When Cl_{S} in trigonal AgScP2S6 in #163 (in the growth regime where the defect forms most readily) is calculated with r2SCAN+rVV10 with HSE06 band edges, the defect formation energy at mid-gap is 1.51 eV.

When the monoclinic Y2WO6(013) surface (terminated by a half layer of O, with O beneath, from the bulk band edges) is calculated with HSE, the conduction band minimum below the vacuum level is 2.96 eV.

When the (102) surface of chalcopyrite AgAlSe2 in I-42d (ending in Se over Ag2Al2Se2, from the bulk band edges) is calculated with r²SCAN, the valence band maximum below the vacuum level is 6.03 eV.

When defect chalcopyrite ZnGa2Te4 is calculated with r2SCAN+rVV10, the calculated minimum direct band gap is 1.58 eV and the calculated band gap including spin-orbit coupling is 1.11 eV. In the lab, it shows a band gap of 1.35 eV (defect chalcopyrite, 298 K, structure uncertain) and a band gap of 1.35 eV (defect chalcopyrite, 298 K).